Calculated properties

Compound; Symmetry; Case; Theory; Remark; Result
Ir5CuAl4; P4/mmm; -; optB88-vdW; -; N(E) within ~0.2 eV of EF 0.262 states/eV per atom
BaVAsO₆; P312, No. 149; -; hybrid DFT (HSE06); -; formation energy -2.22 eV atom⁻¹
VAg₈ intermetallic; I4/mmm, No. 139; no spin; BEEF-vdW; -; "N(E) within ~0.4 eV of EF 1.016 states/eV per atom; energy relative to the ferromagnetically initialized configuration 934.3 meV per V atom"
Hg2Cd3S3Se2; Imm2; -; MACE-MPA-0 (machine-learned potential); without LO-TO splitting; top zone-centre optical mode 247 cm-1
RuAl₂ intermetallic; I4/mmm, No. 139; -0.5% uniaxial strain along [001]; SG4; -; "strain energy Es 0.260 meV per atom; applied uniaxial stress (σ > 0 for tension) -1.164 GPa"
KBaP (potassium barium phosphide); F4̄3m, No. 216; -1.2% biaxial strain in the (110) plane; GW (G0W0@r2SCAN); -; calculated bandgap 2.01 eV
CuGaAs₂Se₆; P3̄1c, No. 163; -; rev-vdW-DF2; -; mean atomic volume 23.6 Å^3/atom
Sr₂WO₄ (strontium tungsten oxide); I4/mmm, No. 139; -; MACE-MPA-0 (machine-learned potential); -; "elastic stiffness c44 46.79 GPa; Hill-averaged Poisson ratio 0.307; longitudinal acoustic velocity (polycrystalline average) 5.316 km s⁻¹; aggregate shear-wave velocity VS 2.805 km s⁻¹; Debye characteristic temperature from elastic data 379.9 K"
TiPt₂S₂Se₄; Cm, No. 8; -; r2SCAN50; -; calculated bandgap 3.02 eV
RuPt₂AgIr₄ intermetallic; R3̄m, No. 166; on the lattice of RuPt2AgCu4; GAM; -; "N(E) within ~0.2 eV of EF 1.005 states/eV per atom; spin polarization near EF 16.94 %; largest single-site spin moment (m_max) 1.411 μB"
AuCu3-type PuAl₃; -; +3% biaxial strain in the (001) plane; vdW-DF-cx+SOC; -; "N(E) within ~0.4 eV of EF 1.141 states/eV per atom; largest single-site spin moment (m_max) 4.669 μB; magnitude of the largest atomic orbital magnetic moment 1.966 μB"
YCo2In; Pmma; -; DFT (r2SCAN); -; magnetic moment 0.81 μB/atom
Ru3Pt2NiAl2; P4/mmm; -; vdW-DF2; -; calculated bandgap 0.00 eV
delafossite ScCuO₂; R3̄m, No. 166; +1.5% biaxial strain in the (11-20) plane; DFT (PBEsol); -; "strain energy Es 5.583 meV per atom; average in-plane normal stress (+ tensile, − compressive) 4.893 GPa"
BeIn₂SiN₄; I4̄2m, No. 121; -; DFT (r2SCAN); -; "directionally averaged hole effective mass (harmonic mean) 0.442 m_0; modulus of rigidity (Hill average) 88.69 GPa; VRH-averaged elastic modulus E 227.4 GPa; elastic stiffness c11 247.1 GPa; elastic stiffness c12 124.9 GPa"
MnNi6Mg; P-6m2; -; DFT (PBEsol); -; calculated bandgap 0.00 eV